First-principles data

Crystal & Symmetry & Theory & Result \\
\hline
BaFe$_2$AsP & I4mm, No. 107 & r²SCAN & volume 20.4 Å3/atom \\
Sc3Zr & P-6m2 & r²SCAN & interband contribution to ε$_2$ at 0.5 eV 29; interband contribution to ε$_2$ at 0.75 eV 37; interband contribution to ε$_2$ at 1 eV 27; interband contribution to ε$_2$ at 1.25 eV 26; interband contribution to ε$_2$ at 1.5 eV 24; interband contribution to ε$_2$ at 2 eV 23 \\